[PBEsol] CdAlPS (R3m): hole effective mass (harmonic mean over directions) = 0.334 m_e, G_VRH = 30.88 GPa, modulus of elasticity (Hill average) = 81.31 GPa, second-order elastic constant C11 = 118.9 GPa, second-order elastic constant C12 = 49.48 GPa